Calculated properties

HSE06 hybrid DFT gives interstitial Cu in Ca1 F2 (#225) (remark: this charge state isn't settled) a nearest-neighbour distance d_NN of Cu (neighbour: F), charge +2 of 1.97 Å and a nearest-neighbour distance d_NN of Cu (neighbour: F), charge +1 of 2.29 Å.